DFT-r2SCAN run on barium lutetium tantalate (Ba2LuTaO6) [No. 87] finished: calculated density = 8.16 g cm⁻³, energy above the lowest-energy combination of other phases = -99 meV/atom, crystal binding energy relative to isolated atoms = 6.80 eV atom⁻¹
DFT-r2SCAN run on Zn2PtO4 [No. 91] finished: calculated density = 8.29 g cm⁻³, energy above the lowest-energy combination of other phases = -31 meV/atom, crystal binding energy relative to isolated atoms = 4.06 eV atom⁻¹
r2SCAN+rVV10 run on Ag6BiO8(CO3) [No. 9] finished: G = 30 GPa, E = 84 GPa
DFT-HSE06 run on ordered Sc0.25Al0.75N [No. 31] finished: theoretical bandgap energy = 5.06 eV
DFT-r2SCAN run on Si7O4N2 [P21], (001) surface finished: surface energy σ = 1.58 J/m^2
DFT-r2SCAN run on CsZr14Ga4Sn2Si8 [No. 71] finished: net magnetic moment μ = 0.00 μ_B/atom
DFT-r2SCAN run on ScAlF6 [No. 225] finished: calculated density = 2.78 g cm⁻³, energy above the lowest-energy combination of other phases = -2 meV/atom, crystal binding energy relative to isolated atoms = 5.68 eV atom⁻¹
DFT-r2SCAN run on TcN [Pm-3m] finished: ΔEf = -0.10 eV atom⁻¹
DFT-r2SCAN run on W7N8 [P63/mmc] finished: mean atomic volume = 10.4 Å³/atom
DFT-r2SCAN run on chromium orthoniobate (CrNbO4) [No. 113] finished: mean atomic volume = 10.9 Å³/atom
r2SCAN+D4 run on germanium ditelluride (GeTe2) [No. 186] finished: energy barrier for interlayer sliding = 0.95 meV/Å², interlayer slip barrier (harder-to-shear interface if there are two) = 0.95 meV/Å²
DFT-r2SCAN run on FeCoB8 [P2/m], (110) surface finished: surface energy σ = 1.76 J/m^2
DFT-r2SCAN run on LuIn3O6 [No. 155] finished: calculated density = 7.86 g cm⁻³, energy above the lowest-energy combination of other phases = 33 meV/atom, crystal binding energy relative to isolated atoms = 5.15 eV atom⁻¹
r2SCAN+rVV10 run on lead(II) tellurate (PbTeO4) [No. 15], (100)-oriented surface finished: semilocal ionisation potential IP = E_vac − EV = 5.49 eV, semi-local DFT electron affinity (EA) = 3.02 eV
r2SCAN+U run on copper chromate (CuCrO4) [No. 63] finished: G = 41 GPa, E = 106 GPa
DFT-r2SCAN run on CsSr2LaRu8As8 [No. 123] finished: surface energy weighted by Wulff facet area fractions = 0.68 J/m^2, surface area fraction of the dominant form on the equilibrium crystal shape = 62 %, equilibrium morphology flatness = 3.74, elongation of the equilibrium crystal habit = 1, sphericity of the equilibrium crystal shape = 0.71, formation energy of a 5 nm nanoparticle = -0.573 eV atom⁻¹